First-principles data

| Formula | Space group | System | Method | Remark | Result |
|---|---|---|---|---|---|
| β-silicon carbide | - | substitutional Zn on the Si site, charge q = 0, 2S = 2 | r2SCAN + T-matrix and Boltzmann transport | this method missed its lab check; leaves out scattering by the defect's spin or reorientation; may not be converged in the phonon mesh; rough, as it's largely extrapolated to long waves; rough, as its spin state depends on the k-points | κL at 300 K with 1 × 10²¹ defects/cm³ 74.3 W/(m K) |
| carbon (C) | Fd-3m, no. 227 | Zn in an interstitial position, zero net charge | HSE06 (partly with r2SCAN force constants) + T-matrix and Boltzmann transport | the same calculation in r2SCAN missed its lab check; rough, as it's largely extrapolated to long waves; from a small supercell, whose images affect the defect strongly | κL at 300 K with 1 × 10²¹ defects/cm³ 143 W/(m K) |
| ZnInGaO4 | R3m | Be on In's site, ordered model, charge -1, Be relaxed off the site, no free-carrier scattering, 1e20 defects/cm³, averaged over directions | HSE06 (partly with r2SCAN force constants) + T-matrix and Boltzmann transport | the same calculation in r2SCAN missed its lab check on dopants that give free carriers; the real, disordered material conducts heat much less well | lattice thermal conductivity at 300 K with defect scattering from the mass difference only 23.5 W/(m K) |
| zinc blende gallium(III) phosphide | F-43m, no. 216 | substitutional As on the Ga site, neutral defects at 1e20 cm⁻³ | HSE06 (partly with r2SCAN force constants) + T-matrix and Boltzmann transport | the same calculation in r2SCAN missed its lab check; from a small supercell, whose images affect the defect strongly; the force constants are rough | κ_lat at 300 K with boundary scattering (L = 20 nm) 6.00 W/(m K); κ_lat at 300 K with boundary scattering (L = 100 nm) 11.3 W/(m K); κ_lat at 300 K with boundary scattering (L = 1000 nm) 17.0 W/(m K) |
| wurtzite gallium(III) nitride | - | substitutional Co on the Ga site, 1 × 10^20 defects per cm^3, each with charge -1 and 3 unpaired electrons, no scattering by free carriers, mean over crystal directions | r2SCAN + T-matrix and Boltzmann transport | this method missed its lab check on dopants that give free carriers; the defect's scattering is probably a little low; leaves out scattering by the defect's spin or reorientation | κ_lat at 300 K with boundary scattering (L = 20 nm) 19.3 W/(m K); κ_lat at 300 K with boundary scattering (L = 100 nm) 50.7 W/(m K); κ_lat at 300 K with boundary scattering (L = 1000 nm) 112 W/(m K) |
| wurtzite AlN | P63mc | H on N's site, charge -1, 1 unpaired electron, H relaxed off the site, like an interstitial beside a vacancy, no free-carrier scattering, 1e20 defects/cm³, averaged over directions | PBEsol (partly with r2SCAN force constants) + T-matrix and Boltzmann transport | the same calculation in r2SCAN missed its lab check on dopants that give free carriers; leaves out scattering by the defect's spin or reorientation; the change in the bonds probably reaches beyond the atoms calculated; from a small supercell, whose images affect the defect strongly | lattice thermal conductivity at 300 K with defect scattering from the mass difference only 294 W/(m K) |
| beta-gallium(III) oxide | C2/m, no. 12 | substitutional As on the Ga site, octahedrally coordinated Ga site, q = +2, defect density 1e20 cm⁻³, without phonon-carrier scattering, orientation-averaged | r2SCAN + T-matrix and Boltzmann transport | this method missed its lab check on dopants that give free carriers | lattice thermal conductivity at 300 K with defect scattering from the mass difference only 18.7 W/(m K) |
| alpha-aluminum oxide | - | Ni in an interstitial position, defect conc. 1E20/cm3, q = +2, 2 unpaired e⁻, excl. free-carrier scattering | PBEsol (partly with r2SCAN force constants) + T-matrix and Boltzmann transport | the same calculation in r2SCAN missed its lab check on dopants that give free carriers; the defect's scattering is probably a little low; leaves out scattering by the defect's spin or reorientation | 300 K lattice thermal conductivity k⊥c 28.1 W/(m K); lattice contribution to the thermal conductivity in the c direction at 300 K 28.6 W/(m K) |
| diamond-cubic germanium | - | substitutional Y atom, off-centre Y configuration with q = -1, phonon–electron scattering omitted | r2SCAN + T-matrix and Boltzmann transport | this method missed its lab check on dopants that give free carriers; rough, as an atom is too loosely held to be harmonic | lattice thermal conductivity (LTC) with 1 × 10^17 defects/cm^3 at T = 300 K 59.9 W/(m K); κ_lat(300 K) at a defect concentration of 1×10¹⁸ cm⁻³ 56.9 W/(m K); lattice thermal conductivity at 300 K for a defect concentration of 1 × 10¹⁹ cm⁻³ 44.2 W/(m K); 300 K lattice thermal conductivity at a defect density of 1E20 cm-3 20.8 W/(m K) |
| boron nitride (BN) | F-43m, no. 216 | substitutional Y on the B site, neutral defects at 1e20 cm⁻³ | PBEsol (partly with r2SCAN force constants) + T-matrix and Boltzmann transport | the same calculation in r2SCAN missed its lab check; from a small supercell, whose images affect the defect strongly | lattice thermal conductivity at 300 K with defect scattering from the mass difference only 350 W/(m K); lattice thermal conductivity at 300 K with defect scattering from force-constant changes only 306 W/(m K) |
| zinc blende indium(III) phosphide | - | substitutional Ge on the In site, +1 charge state, 1 × 10²⁰ defects per cm³, excluding phonon scattering by free carriers | HSE06 (partly with r2SCAN force constants) + T-matrix and Boltzmann transport | the same calculation in r2SCAN missed its lab check on dopants that give free carriers | lattice thermal conductivity at 300 K with defect scattering from the mass difference only 52.7 W/(m K) |
| zinc blende boron arsenide | - | Si in an interstitial position, defect charge +2, carrier-phonon scattering not included | PBEsol (partly with r2SCAN force constants) + T-matrix and Boltzmann transport | the same calculation in r2SCAN missed its lab check on dopants that give free carriers; from a small supercell, whose images affect the defect strongly | lattice thermal conductivity (LTC) with 1 × 10^17 defects/cm^3 at T = 300 K 1210 W/(m K); κ_lat(300 K) at a defect concentration of 1×10¹⁸ cm⁻³ 957 W/(m K); lattice thermal conductivity at 300 K for a defect concentration of 1 × 10¹⁹ cm⁻³ 395 W/(m K); 300 K lattice thermal conductivity at a defect density of 1E20 cm-3 134 W/(m K); κL at 300 K with 1 × 10²¹ defects/cm³ 63.0 W/(m K) |
| baddeleyite-type hafnia | - | substitutional H on the O site, threefold-coordinated O site, -1 charge state, off-center H, free-carrier scattering neglected, defect concentration 1×10²⁰ cm⁻³, directionally averaged | HSE06 (partly with r2SCAN force constants) + T-matrix and Boltzmann transport | the same calculation in r2SCAN missed its lab check on dopants that give free carriers; the defect's scattering is probably a little low; the change in the bonds probably reaches beyond the atoms calculated; the host's anharmonic force constants fit less well than usual; rough, as an atom is too loosely held to be harmonic | κ_lat at 300 K with boundary scattering (L = 20 nm) 4.52 W/(m K); κ_lat at 300 K with boundary scattering (L = 100 nm) 6.42 W/(m K); κ_lat at 300 K with boundary scattering (L = 1000 nm) 8.65 W/(m K) |
| zinc blende gallium(III) arsenide | F-43m, no. 216 | substitutional O on the As site, +1 charge state, 1 × 10²⁰ defects per cm³, excluding phonon scattering by free carriers | PBEsol (partly with r2SCAN force constants) + T-matrix and Boltzmann transport | the same calculation in r2SCAN missed its lab check on dopants that give free carriers; the defect's scattering is probably a little low | lattice thermal conductivity at 300 K with defect scattering from force-constant changes only 17.1 W/(m K) |
| diamond cubic silicon | - | substitutional Er atom, off-centre Er configuration with q = +1, phonon–electron scattering omitted | r2SCAN + T-matrix and Boltzmann transport | this method missed its lab check on dopants that give free carriers; rough, as it's largely extrapolated to long waves; rough, as its electronic state depends on the k-points; sensitive to a small gap between the defect's levels | κL at 300 K with 1 × 10²¹ defects/cm³ 12.5 W/(m K) |
| monoclinic zirconium dioxide | P21/c, no. 14 | O vacancy, 3-fold O site, q = +2, no phonon-carrier scattering, isotropic average | HSE06 (partly with r2SCAN force constants) + T-matrix and Boltzmann transport | the same calculation in r2SCAN missed its lab check on dopants that give free carriers; the defect's scattering is probably a little low; the host's anharmonic force constants fit less well than usual; a lower structure may have been missed; this charge state may not be the stable one | lattice thermal conductivity (LTC) with 1 × 10^17 defects/cm^3 at T = 300 K 11.1 W/(m K); κ_lat(300 K) at a defect concentration of 1×10¹⁸ cm⁻³ 11.1 W/(m K); lattice thermal conductivity at 300 K for a defect concentration of 1 × 10¹⁹ cm⁻³ 10.9 W/(m K); 300 K lattice thermal conductivity at a defect density of 1E20 cm-3 9.52 W/(m K); κL at 300 K with 1 × 10²¹ defects/cm³ 5.74 W/(m K) |